Calculated properties

formula; space group; case; theory; result
MgNScZr2; #123; on the lattice of ScZr2ZnN; r2SCAN; DOS near EF (about ±0.2 eV) 0.412 states/eV per atom
Pb6HfO8; Fm-3m; -; SevenNet-0 (machine-learned potential); "GH 32.10 GPa; VRH-averaged elastic modulus E 84.93 GPa; C11 131.9 GPa; C12 54.06 GPa; C44 28.20 GPa; Poisson's ratio (Voigt–Reuss–Hill average) 0.323"